Relaxed structures from a DFT study of these cases:
- interstitial Br in Ti5Si3 (P63/mcm)
- a neutral Si vacancy in Ti5Si3 (P63/mcm)
- Br trapped at a vacancy of Si in Ti5Si3 (P63/mcm)
- a neutral Ti vacancy in Ti5Si3 (P63/mcm); the lowest of the inequivalent Ti sites
- Br trapped at a vacancy of Ti in Ti5Si3 (P63/mcm); the lowest of the inequivalent Ti sites
- Br migration by the interstitial mechanism in Ti5Si3 (P63/mcm)

They can include metastable forms, forms that only their symmetry keeps from distorting, and reference structures, such as a clean host or a free molecule. Many lattices were held, and may come from another functional. Learned potentials proposed many of the starting structures, and made any amorphous part.

A supercell (1 Br, 54 Si and 90 Ti atoms), relaxed in r2SCAN:
145
Lattice="11.1739 -6.4512 0 0 -12.9025 0 0 0 -15.3383" pbc="T T T"
Ti 10.242 -17.739 -14.052
Si 8.911 -15.434 -14.076
Ti 6.533 -14.489 -14.055
Ti 1.866 -12.903 -14.052
Si 4.528 -12.902 -14.076
Ti 9.283 -12.903 -14.054
Ti 6.534 -11.316 -14.054
Si 1.436 -10.415 -14.071
Si 8.909 -10.373 -14.076
Ti 10.241 -8.068 -14.053
Si 8.303 -6.451 -14.071
Si 1.437 -2.488 -14.072
Si 5.215 -9.032 -14.007
Si 0.746 -6.451 -14.006
Si 5.214 -3.872 -14.004
Ti 2.719 -8.196 -13.932
Ti 5.74 -6.451 -13.93
Ti 2.719 -4.708 -13.931
Ti 7.473 -17.214 -12.772
Ti 11.171 -15.078 -12.773
Ti 3.704 -15.037 -12.772
Ti 3.705 -10.767 -12.772
Ti 11.171 -10.727 -12.772
Ti 7.473 -8.592 -12.772
Si 9.717 -16.829 -11.484
Si 5.988 -15.434 -11.527
Ti 8.382 -14.519 -11.505
Si 2.914 -12.902 -11.484
Ti 5.581 -12.903 -11.506
Si 10.371 -12.903 -11.526
Ti 0.925 -11.3 -11.492
Ti 8.384 -11.284 -11.506
Si 5.988 -10.371 -11.525
Si 9.717 -8.975 -11.484
Ti 4.656 -8.063 -11.484
Ti 1.862 -6.451 -11.485
Ti 9.325 -6.451 -11.493
Ti 4.656 -4.838 -11.484
Ti 0.924 -1.599 -11.493
Si 2.26 -8.989 -11.448
Si 6.656 -6.452 -11.447
Si 2.258 -3.912 -11.448
Ti 7.448 -17.191 -10.216
Ti 3.736 -15.048 -10.217
Ti 11.165 -15.046 -10.217
Ti 3.735 -10.757 -10.217
Ti 11.164 -10.759 -10.217
Ti 7.449 -8.614 -10.216
Ti 6.52 -14.513 -8.951
Ti 9.309 -12.903 -8.952
Ti 6.521 -11.294 -8.951
Ti 10.243 -17.742 -8.941
Si 8.908 -15.43 -8.945
Ti 1.863 -12.903 -8.941
Si 4.533 -12.902 -8.945
Si 1.46 -10.373 -8.947
Si 8.907 -10.377 -8.945
Si 5.186 -8.983 -8.936
Ti 2.795 -8.062 -8.942
Ti 10.242 -8.065 -8.941
Si 0.804 -6.451 -8.936
Ti 5.585 -6.452 -8.94
Si 8.253 -6.451 -8.948
Ti 2.796 -4.842 -8.942
Si 5.185 -3.922 -8.936
Si 1.461 -2.531 -8.947
Ti 7.451 -17.203 -7.67
Ti 3.725 -15.05 -7.67
Ti 11.172 -15.054 -7.67
Ti 3.725 -10.755 -7.67
Ti 11.171 -10.751 -7.67
Ti 7.452 -8.603 -7.67
Si 9.715 -16.827 -6.394
Si 5.989 -15.432 -6.392
Ti 8.38 -14.515 -6.398
Si 2.916 -12.903 -6.394
Ti 5.586 -12.903 -6.398
Si 10.37 -12.903 -6.392
Ti 0.93 -11.292 -6.388
Ti 8.381 -11.289 -6.398
Si 5.988 -10.372 -6.392
Si 2.264 -8.982 -6.404
Si 9.716 -8.977 -6.394
Ti 4.654 -8.061 -6.398
Ti 1.865 -6.452 -6.398
Si 6.646 -6.452 -6.403
Ti 9.314 -6.451 -6.388
Ti 4.655 -4.84 -6.398
Si 2.263 -3.92 -6.404
Ti 0.929 -1.609 -6.388
Ti 3.714 -10.757 -5.123
Ti 0.002 -8.614 -5.123
Ti 7.46 -8.595 -5.123
Ti 0.001 -4.29 -5.123
Ti 7.459 -4.308 -5.123
Ti 3.714 -2.145 -5.123
Si 8.907 -15.427 -3.856
Si 4.536 -12.902 -3.856
Si 8.906 -10.38 -3.856
Si 5.191 -8.991 -3.892
Ti 2.795 -8.065 -3.854
Si 0.794 -6.452 -3.893
Ti 5.587 -6.452 -3.854
Ti 2.794 -4.84 -3.853
Si 5.19 -3.913 -3.892
Ti 10.241 -17.737 -3.835
Ti 6.525 -14.504 -3.847
Ti 1.869 -12.902 -3.834
Ti 9.299 -12.903 -3.848
Ti 6.526 -11.303 -3.846
Si 1.461 -10.372 -3.813
Ti 10.24 -8.07 -3.834
Si 8.252 -6.451 -3.814
Si 1.462 -2.532 -3.814
Ti 7.451 -17.178 -2.568
Ti 3.745 -15.038 -2.567
Ti 11.151 -15.042 -2.567
Ti 3.745 -10.767 -2.567
Ti 11.152 -10.763 -2.567
Ti 7.453 -8.628 -2.568
Ti 4.731 -8.195 -1.408
Ti 1.712 -6.45 -1.408
Ti 4.733 -4.709 -1.407
Si 9.713 -16.823 -1.264
Si 6.014 -15.39 -1.269
Ti 8.382 -14.517 -1.288
Si 2.921 -12.903 -1.263
Ti 5.583 -12.902 -1.287
Si 10.321 -12.903 -1.268
Ti 0.916 -11.315 -1.286
Ti 8.382 -11.286 -1.287
Si 6.013 -10.415 -1.268
Si 2.236 -9.031 -1.334
Si 9.714 -8.982 -1.264
Si 6.705 -6.451 -1.337
Ti 9.341 -6.451 -1.285
Si 2.235 -3.871 -1.331
Ti 0.916 -1.587 -1.286
Ti 3.724 -10.732 0
Ti 0.016 -8.593 -0.001
Ti 7.433 -8.59 -0.001
Br 3.726 -6.451 0.001
Ti 0.017 -4.311 0
Ti 7.431 -4.312 -0.001
Ti 3.727 -2.171 0

A supercell (1 Br, 53 Si and 90 Ti atoms), relaxed in r2SCAN:
144
Lattice="11.1739 -6.4512 0 0 -12.9025 0 0 0 -15.3383" pbc="T T T"
Ti 3.724 -15.047 -15.327
Ti 3.727 -10.751 -15.337
Ti 11.17 -10.747 -15.327
Ti 7.448 -8.603 -15.337
Ti 10.243 -17.741 -14.063
Si 8.909 -15.431 -14.058
Ti 6.516 -14.515 -14.064
Ti 1.87 -12.898 -14.071
Si 4.534 -12.9 -14.064
Ti 9.313 -12.9 -14.064
Ti 6.519 -11.291 -14.062
Si 1.459 -10.375 -14.061
Si 8.906 -10.376 -14.064
Si 5.184 -8.979 -14.06
Ti 2.792 -8.07 -14.068
Ti 10.235 -8.068 -14.07
Si 0.805 -6.457 -14.068
Ti 5.594 -6.453 -14.068
Si 8.256 -6.451 -14.061
Si 5.19 -3.925 -14.068
Ti 2.792 -4.836 -13.979
Si 1.445 -2.504 -13.976
Ti 3.735 -15.052 -12.785
Ti 3.725 -10.752 -12.782
Ti 11.168 -10.761 -12.785
Ti 0 -8.6 -12.782
Ti 7.449 -8.601 -12.782
Ti 7.449 -4.3 -12.782
Si 9.714 -16.825 -11.505
Si 5.993 -15.429 -11.5
Ti 8.381 -14.515 -11.504
Si 2.92 -12.9 -11.504
Ti 5.586 -12.902 -11.505
Si 10.366 -12.904 -11.5
Ti 0.933 -11.285 -11.505
Ti 8.381 -11.288 -11.505
Si 5.989 -10.373 -11.504
Si 2.266 -8.975 -11.505
Si 9.712 -8.979 -11.504
Ti 4.656 -8.063 -11.505
Ti 9.307 -6.451 -11.505
Ti 1.861 -6.444 -11.51
Si 6.64 -6.45 -11.505
Ti 4.651 -4.833 -11.509
Si 2.257 -3.909 -11.495
Ti 0.924 -1.599 -11.484
Ti 3.726 -15.048 -10.224
Ti 11.17 -10.75 -10.224
Ti 3.724 -10.749 -10.227
Ti 0 -8.602 -10.226
Ti 7.447 -8.6 -10.227
Ti 7.45 -4.301 -10.226
Ti 10.243 -17.742 -8.946
Si 8.909 -15.431 -8.948
Ti 6.517 -14.515 -8.946
Ti 1.864 -12.9 -8.946
Si 4.531 -12.899 -8.948
Ti 9.312 -12.901 -8.946
Ti 6.517 -11.287 -8.946
Si 1.459 -10.373 -8.948
Si 8.905 -10.373 -8.948
Si 5.183 -8.977 -8.948
Ti 2.792 -8.062 -8.946
Ti 10.24 -8.065 -8.946
Si 0.804 -6.45 -8.948
Ti 5.586 -6.449 -8.946
Si 8.254 -6.45 -8.948
Ti 2.793 -4.838 -8.946
Si 5.184 -3.921 -8.948
Si 1.459 -2.527 -8.947
Ti 3.726 -15.048 -7.671
Ti 11.169 -10.751 -7.671
Ti 3.724 -10.749 -7.669
Ti 0 -8.602 -7.67
Ti 7.448 -8.599 -7.669
Ti 7.45 -4.301 -7.67
Si 9.714 -16.825 -6.39
Si 5.993 -15.429 -6.395
Ti 8.381 -14.515 -6.393
Si 2.921 -12.9 -6.391
Ti 5.586 -12.902 -6.392
Si 10.366 -12.904 -6.395
Ti 0.933 -11.285 -6.393
Ti 8.381 -11.288 -6.392
Si 5.989 -10.373 -6.391
Si 2.266 -8.975 -6.389
Si 9.712 -8.979 -6.39
Ti 4.656 -8.063 -6.392
Ti 9.307 -6.451 -6.393
Ti 1.861 -6.444 -6.388
Si 6.64 -6.45 -6.389
Ti 4.651 -4.833 -6.388
Si 2.257 -3.909 -6.399
Ti 0.924 -1.599 -6.409
Ti 3.735 -15.053 -5.109
Ti 3.725 -10.752 -5.113
Ti 11.169 -10.761 -5.109
Ti 0 -8.6 -5.113
Ti 7.449 -8.601 -5.113
Ti 7.449 -4.3 -5.113
Ti 2.792 -4.836 -3.915
Si 1.446 -2.503 -3.918
Ti 10.243 -17.741 -3.833
Si 8.909 -15.43 -3.837
Ti 6.516 -14.515 -3.833
Ti 1.87 -12.898 -3.824
Si 4.534 -12.9 -3.831
Ti 9.313 -12.9 -3.833
Ti 6.519 -11.291 -3.836
Si 1.459 -10.375 -3.834
Si 8.905 -10.376 -3.831
Si 5.185 -8.979 -3.835
Ti 2.792 -8.07 -3.827
Ti 10.235 -8.068 -3.824
Si 0.805 -6.457 -3.827
Ti 5.594 -6.453 -3.827
Si 8.256 -6.451 -3.835
Si 5.19 -3.925 -3.827
Ti 3.722 -15.047 -2.567
Ti 3.727 -10.752 -2.559
Ti 11.17 -10.748 -2.567
Ti 0.002 -8.607 -2.555
Ti 7.448 -8.603 -2.559
Ti 7.453 -4.305 -2.555
Si 9.718 -16.831 -1.279
Si 5.989 -15.43 -1.279
Ti 8.384 -14.521 -1.277
Si 2.93 -12.898 -1.278
Ti 5.589 -12.906 -1.277
Si 10.368 -12.901 -1.278
Ti 0.933 -11.296 -1.277
Ti 8.382 -11.293 -1.277
Si 5.99 -10.375 -1.279
Si 2.267 -9.003 -1.279
Si 9.706 -8.987 -1.278
Ti 4.657 -8.066 -1.277
Ti 1.831 -6.529 -1.277
Si 6.663 -6.465 -1.278
Ti 9.316 -6.456 -1.277
Ti 4.739 -4.85 -1.277
Br 2.308 -3.997 -1.278
Ti 0.896 -1.551 -1.276
Ti 0.002 -8.607 -0.002
Ti 7.453 -4.304 -0.002

A supercell (1 Br, 54 Si and 89 Ti atoms), relaxed in r2SCAN:
144
Lattice="11.1739 -6.4512 0 0 -12.9025 0 0 0 -15.3383" pbc="T T T"
Ti 0.019 -4.269 -15.31
Ti 3.688 -2.151 -15.31
Ti 10.231 -17.721 -14.052
Si 8.913 -15.437 -14.069
Ti 6.533 -14.523 -14.052
Si 4.574 -12.906 -14.065
Ti 9.311 -12.919 -14.052
Ti 6.517 -11.289 -14.055
Si 8.889 -10.415 -14.065
Si 5.188 -8.985 -14.077
Ti 2.805 -8.052 -14.055
Si 0.807 -6.453 -14.072
Ti 5.57 -6.455 -14.055
Ti 2.81 -4.867 -14.066
Si 5.185 -3.925 -14.072
Si 1.484 -10.346 -14.038
Si 8.217 -6.458 -14.038
Ti 1.978 -12.903 -13.912
Ti 10.185 -8.165 -13.912
Si 1.501 -2.6 -13.872
Ti 7.446 -17.199 -12.783
Ti 3.773 -15.038 -12.757
Ti 11.171 -15.048 -12.783
Ti 3.742 -10.765 -12.775
Ti 11.137 -10.787 -12.757
Ti 7.452 -8.623 -12.775
Si 9.721 -16.837 -11.515
Si 6.005 -15.436 -11.48
Ti 8.386 -14.525 -11.498
Ti 5.611 -12.907 -11.491
Si 10.365 -12.918 -11.479
Ti 0.943 -11.299 -11.501
Ti 8.372 -11.313 -11.491
Si 5.993 -10.381 -11.491
Si 2.267 -8.985 -11.517
Ti 4.66 -8.071 -11.508
Ti 1.864 -6.452 -11.496
Si 6.647 -6.456 -11.517
Ti 9.313 -6.466 -11.501
Ti 4.656 -4.84 -11.496
Si 2.257 -3.91 -11.547
Si 2.939 -12.909 -11.444
Si 9.709 -9 -11.444
Ti 0.93 -1.611 -11.441
Ti 3.73 -10.744 -10.217
Ti 0.004 -8.614 -10.225
Ti 7.439 -8.603 -10.217
Ti 0.015 -4.314 -10.21
Ti 7.457 -4.31 -10.225
Ti 3.728 -2.17 -10.21
Ti 10.247 -17.749 -8.956
Si 8.913 -15.438 -8.94
Ti 6.523 -14.518 -8.942
Ti 1.865 -12.907 -8.94
Si 4.532 -12.904 -8.947
Ti 9.312 -12.908 -8.942
Ti 6.519 -11.291 -8.94
Si 1.462 -10.377 -8.945
Si 8.909 -10.377 -8.947
Si 5.184 -8.979 -8.942
Ti 2.795 -8.066 -8.949
Ti 10.245 -8.068 -8.94
Si 0.81 -6.457 -8.945
Ti 5.588 -6.454 -8.949
Si 8.255 -6.454 -8.946
Ti 2.8 -4.849 -8.943
Si 5.187 -3.93 -8.945
Si 1.464 -2.535 -8.932
Ti 3.725 -10.75 -7.669
Ti 0.004 -8.6 -7.671
Ti 7.447 -8.601 -7.669
Ti 0.003 -4.305 -7.669
Ti 7.446 -4.303 -7.671
Ti 3.727 -2.155 -7.669
Si 9.71 -16.818 -6.407
Si 5.991 -15.424 -6.401
Ti 8.376 -14.508 -6.388
Si 2.918 -12.9 -6.406
Ti 5.591 -12.899 -6.387
Si 10.362 -12.9 -6.401
Ti 0.927 -11.285 -6.403
Ti 8.375 -11.292 -6.387
Si 5.988 -10.372 -6.394
Si 2.264 -8.976 -6.385
Si 9.713 -8.977 -6.405
Ti 4.654 -8.06 -6.396
Ti 1.862 -6.442 -6.394
Si 6.641 -6.448 -6.385
Ti 9.309 -6.445 -6.403
Ti 4.648 -4.833 -6.394
Si 2.252 -3.901 -6.357
Ti 0.925 -1.603 -6.432
Ti 7.437 -17.182 -5.121
Ti 3.746 -15.032 -5.118
Ti 11.162 -15.032 -5.121
Ti 3.731 -10.756 -5.12
Ti 11.145 -10.76 -5.118
Ti 7.45 -8.609 -5.12
Si 1.454 -2.519 -3.951
Ti 10.236 -17.73 -3.863
Ti 1.849 -12.881 -3.887
Si 1.46 -10.35 -3.896
Si 5.178 -8.969 -3.85
Ti 10.231 -8.041 -3.887
Si 8.233 -6.439 -3.896
Si 8.906 -15.425 -3.816
Ti 6.515 -14.509 -3.837
Si 4.523 -12.898 -3.8
Ti 9.308 -12.897 -3.837
Ti 6.513 -11.28 -3.833
Si 8.908 -10.366 -3.8
Ti 2.796 -8.043 -3.843
Si 0.807 -6.435 -3.83
Ti 5.567 -6.442 -3.843
Ti 2.784 -4.822 -3.805
Si 5.169 -3.916 -3.83
Ti 3.716 -10.73 -2.567
Ti 0.015 -8.585 -2.566
Ti 7.435 -8.583 -2.567
Ti 0.05 -4.258 -2.563
Ti 7.428 -4.305 -2.566
Ti 3.662 -2.172 -2.563
Ti 0.999 -11.149 -1.408
Ti 9.156 -6.44 -1.407
Si 9.688 -16.781 -1.33
Si 5.968 -15.431 -1.273
Ti 8.365 -14.489 -1.282
Si 2.995 -12.918 -1.337
Ti 5.632 -12.896 -1.28
Si 10.38 -12.884 -1.273
Ti 8.352 -11.325 -1.279
Si 5.985 -10.366 -1.272
Si 9.69 -9.053 -1.337
Si 2.29 -8.942 -1.267
Ti 4.655 -8.062 -1.285
Si 6.598 -6.454 -1.267
Ti 1.87 -6.448 -1.277
Ti 4.649 -4.843 -1.277
Si 2.288 -3.962 -1.242
Br 0.132 -0.23 -0.213
Ti 3.715 -10.774 -0.005
Ti 0.004 -8.62 -0.009
Ti 7.473 -8.604 -0.005
Ti 7.463 -4.313 -0.009
